Calculated properties

At the LAK on r²SCAN geometries level, an In atom (bonded to 5 O; 3.99 Å from the defect) at an O vacancy (charge +2; the missing O was bonded to 2 In, 1 Ga and 1 Zn; nearest metals In at 2.3 Å, Zn at 2.4 Å, In at 2.5 Å, Ga at 2.8 Å and Zn at 3.3 Å) in amorphous InGaZnO4 (remark: such values missed their lab check, which had only other elements; a learned potential made the glass) shows a quadrupole coupling C_Q of ¹¹⁵In of -162 MHz.